Calculated properties

## ellisite (AsS₃Tl₃)
HSE06 results
calculated least direct gap: 1.74 eV
calculated band gap with spin-orbit coupling: 1.67 eV